Simulation summary

Compound, Symmetry, System, Method, Remark, Surface energy per unit area [J m⁻²]
Zn2MgSe3, #119, "(100) surface, film thickness 8.1 Å", r²SCAN+D3(BJ), -, 0.58
ScCuSSe, C2/m, "(100) surface, 18.6 Å film", DFT-PBEsol, -, 0.40
ordered Mg0.5Cd0.5S, #26, "(010) surface, film thickness 21.1 Å", DFT (LDA), doubtful: it includes the strain energy of another functional's geometry, 0.50
Ni4SrP2, #136, "(001) surface, film thickness 8.7 Å", DFT-r2SCAN, -, 1.41
Mo5Ta, #164, "(10-10) surface, film thickness 15.5 Å", HSEsol+SOC, doubtful: it includes the strain energy of another functional's geometry, 3.59
AlGaIrCa, #12, "(001) surface, film thickness 14.2 Å", DFT-HSE06, doubtful: it includes the strain energy of another functional's geometry, 1.06
Ag2Au3, #83, "(110) surface, film thickness 13.5 Å", DFT-HSE06, doubtful: it includes the strain energy of another functional's geometry, 1.03
ditantalum silicide, #62, "(100) surface, film thickness 13.4 Å", DFT-r2SCAN, -, 3.41